Calculated properties

- In₃O₄Cl (P4/mmm, tetragonal): PBE (remark: doubtful) DOS near E_F (about ±0.2 eV) 0.048 states/eV per atom